Computed values

crystal	case	theory	result
second intermediate in the aqueous cleavage of the Si-F bond of Si(OH)3-F by water	6 further explicit waters, in pure water, associative path; at this point: adduct	ωB97M-V/SMD//B3LYP-D4	WBI of the Si–F bond to the leaving group 0.43; partial charge on the central Si from IAO population analysis 1.91 e; IAO charge q(F) of the leaving atom -0.64 e
first intermediate in the aqueous cleavage of the Si-F bond of Si(SiH3)3-F (a cluster model of silicon after a halogen's etch) by water	2 further explicit waters, in pure water, associative path; at this point: adduct	ωB97M-V/SMD//B3LYP-D4	WBI of the Si–F bond to the leaving group 0.40; partial charge on the central Si from IAO population analysis 0.74 e; IAO charge q(F) of the leaving atom -0.67 e; WBI(Si–O, new bond) 0.51